DFT results

Calculations on the Ga3 Rh1 Sr1(1 0 0) surface [I4mm, no. 107] (d_slab = 8.7 Å) with r2SCAN meta-GGA yield a work function of 3.4 eV.